Calculated properties

Task: estimate the DFT-r2SCAN result for Dy2Fe2Te (P63/mmc, #194).
Answer: mean atomic volume 22.1 Å^3/atom

Task: estimate the DFT-r2SCAN result for Pd5BH4 (I4/m, #87).
Answer: mean atomic volume 9.3 Å^3/atom

Q: What does r²SCAN+rVV10 give for SrAl2Ge2As2 (R-3m, #166)?
A: The mean atomic volume is 23.8 Å^3/atom.

Task: estimate the DFT-r2SCAN result for Zr3Pt4Sb4 (I-42m).
Answer: mean atomic volume 23.2 Å^3/atom